* cleavage of the Hf–O bond by HF in water for the Hf(OH)F₂-OHf(OH)₃ cluster model of HfO₂, 3 additional explicit water molecules, 1 M etchant, pathway in which the metal first binds the incoming group: ωB97M-V/SMD//B3LYP-D4 (remark: this method missed its lab check; the change with temperature is unreliable; the metal has fewer neighbors than in many solids, so may react far more easily than its film; the metal may hold too few waters; ωB97M-V's barriers on metals are below measured ones; forms with a further bridge, which can be much lower, were left out) Gibbs energy barrier at 80 °C (largest rise from the reactants or any minimum reached first) 63.2 kJ/mol, log10 of the Eyring rate per bond in s⁻¹ (80 °C, 1 mol/L of etchant) 3.5